Computed values

* barium triselenide (BaSe3) in P-421m, uniaxial ε_[100] = +3%, ε_⊥ = 0: DFT-LDA E_strain 3.698 meV atom⁻¹, uniaxial stress σ (positive in tension) 1.767 GPa
* Ti2IrPdSi4 in Pm, -1.5% isotropic strain within the (001) plane: MACE-MPA-0 (machine-learned potential) E_strain 3.349 meV atom⁻¹, mean in-plane normal stress in the tension-positive convention -2.520 GPa
* ordered Cd0.2Zn0.8S in R3m, +2.4% (10-10) biaxial strain, out-of-plane dimension fixed: Stillinger-Weber (force field) E_strain 12.18 meV atom⁻¹, mean in-plane normal stress in the tension-positive convention 3.702 GPa
* ZrSn3S8 in C2/m, -0.5% axial strain in the [010] direction: PBE+D3(BJ) E_strain 0.221 meV atom⁻¹, uniaxial stress σ (positive in tension) -0.603 GPa
* zinc-blende ZnS, -2% isotropic strain within the (111) plane: DFT (PBEsol) E_strain 8.281 meV atom⁻¹
* ordered Ga2.5Al0.5NP2 in Cm, -2% axial strain in the [010] direction: MACE-MPA-0 (machine-learned potential) E_strain 2.314 meV atom⁻¹, uniaxial stress σ (positive in tension) -2.088 GPa
* ordered Sn0.25Ge0.5Si0.25O2 in Pm, uniaxial ε_[010] = -4.5%, ε_⊥ = 0: MACE-MPA-0 (machine-learned potential) E_strain 30.67 meV atom⁻¹, uniaxial stress σ (positive in tension) -23.05 GPa
* ordered In0.5Ga1.5O3 in Cm, +1% (010) biaxial strain, out-of-plane dimension fixed: DFT (PBEsol) E_strain 1.320 meV atom⁻¹, mean in-plane normal stress in the tension-positive convention 2.288 GPa
* beta-quartz silica, shear strain of +1.2% between the [0001] and [11-20] directions: DFT (PBEsol) E_strain 0.011 meV atom⁻¹, shear stress 0.104 GPa
* ZrPtS4, 2D form, +2% in-plane uniaxial strain perpendicular to the shortest lattice vector: GFN1-xTB (tight binding) E_strain 1.582 meV atom⁻¹, 2D uniaxial stress σ (positive in tension) 0.705 N/m
* In3Ga2Sb5 in R3m, -0.75% biaxial strain in the (0001) plane: DFT (PBEsol) E_strain 1.115 meV atom⁻¹, mean in-plane normal stress in the tension-positive convention -0.723 GPa
* AgZn2InSe4 in Pm, -2.4% isotropic strain within the (001) plane: DFT-LDA E_strain 8.425 meV atom⁻¹, mean in-plane normal stress in the tension-positive convention -2.250 GPa
* InSn5 in F222, +2% isotropic strain within the (001) plane: PET-OMat-S (machine-learned potential) E_strain 4.684 meV atom⁻¹, mean in-plane normal stress in the tension-positive convention 1.296 GPa
* Ba2CaAs2 in Cmc21, +1.2% isotropic strain within the (001) plane: PBE+D3 (remark: doubtful: it includes the strain energy of another functional's geometry) E_strain -1.289 meV atom⁻¹
* Ba2ZrSnO6 in Fm-3m, +2% (001) biaxial strain, out-of-plane dimension fixed: rigid-ion Morse (force field) E_strain 13.35 meV atom⁻¹, mean in-plane normal stress in the tension-positive convention 7.003 GPa
* ordered Sn0.0625Ge0.0625Si0.875 in P-42m, +4.5% axial strain in the [001] direction: PET-OMAD-S (machine-learned potential) E_strain 12.60 meV atom⁻¹, uniaxial stress σ (positive in tension) 4.441 GPa
* NbMoS4, 2D form, +3% in-plane uniaxial strain perpendicular to the shortest lattice vector, other dimensions fixed: PET-OMAD-S (machine-learned potential) E_strain 7.722 meV atom⁻¹, 2D uniaxial stress σ (positive in tension) 2.713 N/m
* Co2MoVP4 in P-6m2, +1.5% axial strain in the [0001] direction: MACE-MPA-0 (machine-learned potential) E_strain 2.315 meV atom⁻¹, uniaxial stress σ (positive in tension) 3.899 GPa
* TaPbSe2 in P-6m2, uniaxial ε_[11-20] = -3%, ε_⊥ = 0: SevenNet-l3i5 (machine-learned potential) E_strain 6.919 meV atom⁻¹, uniaxial stress σ (positive in tension) -3.591 GPa
* WMoS4, sheet, +1% biaxial strain in its plane: Stillinger-Weber (force field) E_strain 2.496 meV atom⁻¹, average in-plane stress (tensile positive) 1.382 N/m
* molybdenum sulfide selenide (MoSeS) in C2/m, +1% isotropic strain within the (100) plane: GFN1-xTB (tight binding) (remark: doubtful: it relaxed to a cell whose proportions differ from the given one's by over 8%) E_strain 1.996 meV atom⁻¹, mean in-plane normal stress in the tension-positive convention 1.644 GPa
* TlInAsBr in Fmmm, -2% isotropic strain within the (100) plane: rVV10 (remark: doubtful: it includes the strain energy of another functional's geometry) E_strain 13.28 meV atom⁻¹
* tungsten dinitride (WN2) in P-6m2, uniaxial ε_[1-100] = +2%, ε_⊥ = 0: DFT (PBE) E_strain 6.801 meV atom⁻¹, uniaxial stress σ (positive in tension) 11.10 GPa
* Fe2CoPt3Ni2 in Pmm2, shear strain of +2.25% between the [001] and [010] directions: EAM (force field) E_strain 1.677 meV atom⁻¹, shear stress 1.957 GPa
* BaCdPF in P4/nmm, +4.5% (001) biaxial strain, out-of-plane dimension fixed: DFT (PBE) E_strain 30.39 meV atom⁻¹, mean in-plane normal stress in the tension-positive convention 4.355 GPa
* AlCu in P21/m, +2% (010) biaxial strain, out-of-plane dimension fixed: DFT (PBEsol) (remark: doubtful) E_strain 8.177 meV atom⁻¹
* VWN2 in Pmm2, -1.6% axial strain in the [001] direction: PET-OMat-S (machine-learned potential) E_strain 4.279 meV atom⁻¹, uniaxial stress σ (positive in tension) -8.929 GPa
* half-Heusler TaFeSb, uniaxial ε_[110] = +3%, ε_⊥ = 0: DFT (PBE) E_strain 13.22 meV atom⁻¹, uniaxial stress σ (positive in tension) 7.902 GPa
* Rh2O3(II)-type indium oxide, shear strain of +4.5% between the [010] and [100] directions: MACE-MPA-0 (machine-learned potential) E_strain 5.744 meV atom⁻¹, shear stress 3.188 GPa
* ordered Mg0.25Zn0.75O in P3m1, +1.5% isotropic strain within the (0001) plane: rigid-ion Morse (force field) E_strain 2.518 meV atom⁻¹, mean in-plane normal stress in the tension-positive convention 2.171 GPa
* L12 Fe3Ga in Pm-3m, -1.5% axial strain in the [001] direction: PET-OMat-S (machine-learned potential) E_strain 0.381 meV atom⁻¹, uniaxial stress σ (positive in tension) -0.691 GPa
* In3AlN4 in C2/m, +2% uniaxial strain along [010]: PET-MAD-S 1.6+D3(BJ) (machine-learned potential) E_strain 4.418 meV atom⁻¹, uniaxial stress σ (positive in tension) 5.990 GPa